First-principles data

At the r2SCAN+D3(BJ) level, TaWSe3S (Pm) ((001)-plane biaxial strain: +1.5%, cell clamped out of plane) shows a DOS near EF (about ±0.2 eV) of 0.446 states/eV per atom, a strain energy of 7.099 meV/atom and an average of the two in-plane principal stresses (tension taken as positive) of 3.543 GPa.
According to DFT-PBEsol, HfTaW2Si2 (Fmm2) has a DOS near EF (about ±0.2 eV) of 0.721 states/eV per atom.
At the hybrid DFT (HSE06) level, Co2Al3 (P-3m1) shows a DOS near EF (about ±0.2 eV) of 0.552 states/eV per atom, a Voigt–Reuss–Hill shear modulus of 83.92 GPa, an isotropic Young's modulus in the Voigt–Reuss–Hill (VRH) scheme of 213.5 GPa, a C11 of 270.6 GPa, a C12 of 107.9 GPa and a C13 of 83.57 GPa.
At the HSE12 level, GaZn5 (P-3m1) (on the lattice of GaAl5) shows a DOS near EF (about ±0.2 eV) of 0.286 states/eV per atom.
According to MS-B86bl, BaLa2Ru (R3m) has a DOS near EF (about ±0.2 eV) of 0.790 states/eV per atom.
According to DFT (r2SCAN), Sc2AgSn (Fm-3m) (using the Y2AgSn cell parameters) has a DOS near EF (about ±0.2 eV) of 1.145 states/eV per atom and an avg. Fermi velocity vF of 2.005 10⁵ m/s.
At the SCAN level, Ti3Rh2Pt (P4/mmm) shows a DOS near EF (about ±0.2 eV) of 1.054 states/eV per atom.
At the DFT (r2SCAN) level, La2ZnNiSb2 (P-6m2) shows a DOS near EF (about ±0.2 eV) of 0.631 states/eV per atom, an orientationally averaged unscreened plasma frequency of 3.010 eV, a ħω_p,ab of 3.623 eV, a Drude plasma energy ħω_p along the c axis of 0.965 eV, a direction-averaged resistivity scaling figure of merit (ρ0λ) of 22.90 10⁻¹⁶ Ω m² and a ρ0λ within the basal plane of 15.91 10⁻¹⁶ Ω m².
At the r2SCAN+D3(BJ) level, Sc3As2S (Immm) (P = 5 GPa) shows a DOS near EF (about ±0.2 eV) of 0.269 states/eV per atom.
According to rVV10, WSn2S2Se4 (P3m1) has a DOS near EF (about ±0.2 eV) of 0.270 states/eV per atom, a Voigt–Reuss–Hill shear modulus of 20.44 GPa, an isotropic Young's modulus in the Voigt–Reuss–Hill (VRH) scheme of 52.08 GPa, a C11 of 111.5 GPa, a C12 of 33.45 GPa and a C13 of 16.68 GPa.
According to HISS+SOC, Mo3Al2 (P4/mbm) has a DOS near EF (about ±0.2 eV) of 0.560 states/eV per atom.
According to TM, V2Ir3Si (P4/mmm) has a DOS near EF (about ±0.2 eV) of 0.642 states/eV per atom.
At the BEEF-vdW level, Ta4Cr3 (P6/mmm) (ε_[0001] = +2.4%, uniaxial) shows a DOS near EF (about ±0.2 eV) of 0.827 states/eV per atom, a strain energy of 8.503 meV/atom and a uniaxial stress (+ tensile, − compressive) of 7.305 GPa.
At the DFT-PBEsol level, Au3Cu5 (Cmmm) (P = 3 GPa) shows a DOS near EF (about ±0.2 eV) of 0.287 states/eV per atom.
At the DFT (r2SCAN) level, MoRu2Ni2 (I4mm) (+4.5% shear deformation between [001] and [110]) shows a DOS near EF (about ±0.2 eV) of 1.150 states/eV per atom, a strain energy of 14.02 meV/atom and a tangential stress of 7.813 GPa.
According to DFT (r2SCAN), AuNiP (P4/nmm) has a DOS near EF (about ±0.2 eV) of 0.704 states/eV per atom, an orientationally averaged unscreened plasma frequency of 5.663 eV, a ħω_p,ab of 5.907 eV, a Drude plasma energy ħω_p along the c axis of 5.140 eV, a direction-averaged resistivity scaling figure of merit (ρ0λ) of 8.501 10⁻¹⁶ Ω m² and a ρ0λ within the basal plane of 8.240 10⁻¹⁶ Ω m².